DFT results

We ran r2SCAN+rVV10 on one He atom in amorphous SnO2 (at one cell's bottleneck, in a ring of 5 Sn and 5 O atoms, centred 1.44 Å from the nearest atom of the undisturbed glass, closest contact He to O 1.98 Å, at the transition state) (remark: a learned potential made the glass) and found that its harmonic wavenumber of the guest with the glass held still (highest mode) is 760 cm-1 and its harmonic wavenumber of the guest with the glass held still (2nd highest mode) is 510 cm-1.
We ran DD-PBE0 on HSE06 geometries on Si incorporated on the Hf sublattice adjacent to Y incorporated on the Hf sublattice (Si_Hf–Y_Hf) in HfO₂ (space group Pca2₁, No. 29) (charge 0, spin 1/2, about C1 symmetry, nucleus: O with 2 Hf at 1.99 to 2.05 Å and 1 O at 2.19 Å, with the most spin) (remark: a lower, rearranged state exists; the electron may be partly the host's own) and found that its isotropic ¹⁷O hyperfine coupling a is -42.1 MHz, its axial ¹⁷O hyperfine coupling b (A∥ = a + 2b) is -95.2 MHz, its quadrupole coupling eQVzz/h of ¹⁷O is -10.1 MHz and its net spin on the atom (in its Voronoi cell) is 0.594 electrons.